Simulation summary

Ca5YS6 (space group C2/m) / r2SCAN / mean Bader charge on calcium atoms: 1.48 e / mean Bader charge on yttrium atoms: 1.93 e / mean Bader charge on sulfur atoms: -1.55 e